Calculated properties

1. Bi2P2Te4I3Br (space group Cm): LDA (remark: doubtful: it includes the strain energy of another functional's geometry) energy of mixing ΔE$_{mix}$ (reference states: BiPTe$_{2}$I$_{2}$ and BiPTe$_{2}$Br$_{2}$, both in space group Pm) 3.983 meV atom⁻¹